DFT results

| crystal | symmetry | functional | electron-phonon resistivity at 300 K [μΩ-cm] |
|---|---|---|---|
| hexagonal HfTa₂ | P6₃/mmc | PBEsol + spin-orbit coupling | 100.0 |
| D03 Ta₃W | - | r²SCAN | 10.0 |